First-principles data

According to GW (G₀W₀@r²SCAN), In₃GaAl₂As₅P (space group Cm) has a calculated band gap E_g of 1.52 eV. At the HISS level, the (001) face of K₂TlCl₃ (space group Immm) (film thickness 13.3 Å) shows a calculated band gap E_g of 4.98 eV.